Calculated properties

Within PBE+U, GeMg2O6Ti (space group R3, #146) is found to have an energy of mixing from MgTiO3 and MgGeO3 in the R-3 structure of 22.10 meV/atom.